r²SCAN+rVV10 gives the reaction C6H4N3* + H2O → benzotriazole + OH* at a full inhibitor layer of benzotriazole (bound by benzotriazole + NH2* → C6H4N3* + NH3; 3.4 per nm²) on amorphous Si$_3$N$_4$ surface with 4.3 NH$_2$ nm⁻² and 4.3 NH nm⁻² (1.16 nm² cell) (remark: its edge-sharing tetrahedra may be unusually reactive; one patch of a glass that a learned potential made; the slab has a lower form) a length of the new O-Si bond in the product of 1.65 angstrom.
r²SCAN+rVV10 predicts that the reaction Ru(tmm)(CO)3 → RuC7H6O3(CH3)* (in which the surface's Si-C bond parts, with what it took from the surface in brackets; Ru(tmm)(CO)3 = tricarbonyl(trimethylenemethane)ruthenium) on amorphous SiO$_2$ with 4.1 Si-CH$_3$ groups/nm² (1.45 nm² cell) (remark: may include the release of crowding strain; one patch of a glass that a learned potential made; the slab may have a lower form) has a length of the new O-Si bond in the product of 1.66 angstrom and a length of the new C-C bond in the product of 1.49 Å.